Simulation summary

V2Co2Rh (P4/mbm) by r²SCAN -> avg. Im ε_inter for λ from 800 to 2500 nm 49
Li2Pd3Ag4 (C2/m) by r²SCAN -> computed band gap 0.00 eV
TaFe3B2 (P6/mmm) by r²SCAN -> volume 10.2 Å³/atom
ZrCu8In3 (P3m1) by r²SCAN -> hyperbolic bandwidth 0.00 eV, avg. Im ε_inter for λ from 800 to 2500 nm 71
CaFeSi2 (P21/m) by r²SCAN -> average spin moment per Fe atom including induced moments 1.68 μ_B
Cu2SnP2 (P-3m1) by r²SCAN (remark: metallic, and in good metals electrons carry most of the heat) -> K/μ 2.54, longitudinal acoustic velocity 4.78 km s⁻¹, transverse sound velocity 2.43 km s⁻¹, average speed of sound 2.72 km s⁻¹, Θ_D 317 K, minimum lattice contribution to the thermal conductivity 0.82 W/(m K)
C14H12Cl2Te2 (C2/c) by r2SCAN+rVV10 -> formation energy per atom -0.01 eV atom⁻¹
Zr2TiPd4As4 (Pm) by r²SCAN -> As 4s orbital occupancy per atom 1.6, centroid of the occupied As 4s PDOS (E_F = 0) -12.03 eV, As 4p orbital occupancy per atom 3.7, centroid of the occupied As 4p PDOS (E_F = 0) -4.08 eV
VWCr (Cmcm) by r²SCAN -> reflectance (λ = 450 nm) 59 %, reflectance (λ = 550 nm) 58 %, reflectance (λ = 633 nm) 57 %, reflectance (λ = 650 nm) 57 %
LiAgCu2Br4 (I-42m) by r2SCAN+rVV10 -> computed lowest direct bandgap 1.39 eV
HgB2C8N8 (P-3m1) by r2SCAN+SOC -> spin-splitting energy ΔE (VB) 0.00 meV, linear-in-k valence-band spin-splitting parameter 0.00 eV Å, spin-splitting energy ΔE (CB) 0.00 meV, coefficient α of the linear-in-k spin splitting in the conduction band 0.00 eV Å
C14H16S4 (P-1) by r2SCAN+rVV10 -> electron DOS mass m_de 5.5 m0, effective density of states in the conduction band at 300 K 3.2e+20 cm⁻³, energy separation to the next conduction band 0.09 eV, hole eff. mass 3.0 m0, valence band DOS mass 3.4 m0, VB effective density of states at 300 K 1.6e+20 cm⁻³